Simulation summary

DFT (r2SCAN) gives CoIrAl6 (P-6m2) a shear modulus G of 74 GPa and a modulus of elasticity of 190 GPa.
DFT (r2SCAN) predicts that Mo₄SiO₈ (F-43m) has a shear modulus G of 83 GPa and a modulus of elasticity of 215 GPa.
DFT (r2SCAN) predicts that Gd₂Y₂O₄TeF₂ (I4/mmm) has a shear modulus G of 51 GPa and a modulus of elasticity of 131 GPa.
r2SCAN+U predicts that WMo2O6 (P42nm) has a shear modulus G of 98 GPa and a modulus of elasticity of 258 GPa.
r2SCAN+rVV10 predicts that PdSiSe3 (C2/m) has a shear modulus G of 13 GPa and a modulus of elasticity of 32 GPa.
r2SCAN+rVV10 predicts that W2SiS6 (P-3m1) has a shear modulus G of 40 GPa and a modulus of elasticity of 96 GPa.
DFT-PBEsol predicts that LiMgPt (Cmcm) has a shear modulus G of 30 GPa and a modulus of elasticity of 81 GPa.
r2SCAN+rVV10 gives γ-ferric oxyhydroxide (Cmc2₁) a shear modulus G of 49 GPa and a modulus of elasticity of 127 GPa.